| Crystal | Symmetry | System | Method | d$_{min}$(Cd–X) in bulk, X = any neighboring atom, charge state -1 [Å] | Löwdin charge of Cd in the bulk, charge state -1 [e] |
|---|---|---|---|---|---|
| AlSb (aluminum antimonide) | F-43m, #216 | substitutional Cd on the Al site at the Sb-core 30° Shockley partial, Burgers vector 1/6⟨112⟩, line along ⟨110⟩, glide plane (111), core structure: glide set, with its core atoms paired along the line, one defect per 17.5 Å of line | DFT (r2SCAN) | 2.77 | 1.20 |